Simulation summary

1. SnSc3K3S8 [R-3m, No. 166]: r2SCAN maximum phonon frequency 373 cm^-1, highest longitudinal-optic mode frequency at the Brillouin zone centre 373 cm^-1, phonon band centre 196 cm^-1, θD (from mean phonon frequency) 376 K, largest phonon band gap 0 cm^-1, energy of zero-point lattice vibrations 36.4 meV atom⁻¹
2. BaV6O11 [Cmcm]: r²SCAN+U maximum phonon frequency 731 cm^-1, phonon band centre 362 cm^-1, θD (from mean phonon frequency) 695 K, largest phonon band gap 34 cm^-1, energy of zero-point lattice vibrations 67.3 meV atom⁻¹, specific heat at constant volume at 298 K 0.555 kJ/(kg K)
3. Al2Sc6O [Fm-3m, No. 225]: r2SCAN maximum phonon frequency 427 cm^-1, phonon band centre 210 cm^-1, θD (from mean phonon frequency) 403 K, largest phonon band gap 101 cm^-1, energy of zero-point lattice vibrations 39.1 meV atom⁻¹, specific heat at constant volume at 298 K 0.601 kJ/(kg K)
4. CoMnO4 [Pmc21]: r²SCAN+U+rVV10 maximum phonon frequency 708 cm^-1, highest longitudinal-optic mode frequency at the Brillouin zone centre 708 cm^-1, phonon band centre 446 cm^-1, θD (from mean phonon frequency) 855 K, largest phonon band gap 0 cm^-1, energy of zero-point lattice vibrations 82.9 meV atom⁻¹
5. IrNi2ZnO6 [R3, No. 146]: r²SCAN+U maximum phonon frequency 688 cm^-1, phonon band centre 357 cm^-1, θD (from mean phonon frequency) 685 K, largest phonon band gap 25 cm^-1, energy of zero-point lattice vibrations 66.4 meV atom⁻¹, specific heat at constant volume at 298 K 0.406 kJ/(kg K)
6. 2H-CuFeO2 [P63/mmc]: r²SCAN+U maximum phonon frequency 728 cm^-1, phonon band centre 328 cm^-1, θD (from mean phonon frequency) 629 K, largest phonon band gap 65 cm^-1, energy of zero-point lattice vibrations 60.9 meV atom⁻¹, specific heat at constant volume at 298 K 0.521 kJ/(kg K)
7. GaCuLaSrO5 [Cm, No. 8]: r2SCAN maximum phonon frequency 725 cm^-1, highest longitudinal-optic mode frequency at the Brillouin zone centre 721 cm^-1, phonon band centre 294 cm^-1, θD (from mean phonon frequency) 565 K, largest phonon band gap 0 cm^-1, energy of zero-point lattice vibrations 54.7 meV atom⁻¹
8. AuCs3Te2 [R-3c, No. 167]: r²SCAN+rVV10 maximum phonon frequency 197 cm^-1, highest longitudinal-optic mode frequency at the Brillouin zone centre 197 cm^-1, phonon band centre 64 cm^-1, θD (from mean phonon frequency) 123 K, largest phonon band gap 47 cm^-1, energy of zero-point lattice vibrations 12.0 meV atom⁻¹